Simulation summary

Within r2SCAN+rVV10//rev-vdW-DF2, CH<sub>3</sub>CH<sub>2</sub>OH(ads) → CH<sub>2</sub>CH<sub>2</sub>OH(ads) + H(ads) on Ru(0001) with 0.6 nm⁻² of preadsorbed para-cymene (1.59 nm² cell, cymene: p-cymene) (remark: the same calculation in rev-vdW-DF2 missed its lab check on clean surfaces' barriers; any barrier to entering the layer is left out) is found to have an apparent activation barrier, referenced to the gas-phase reactant of -0.24 eV.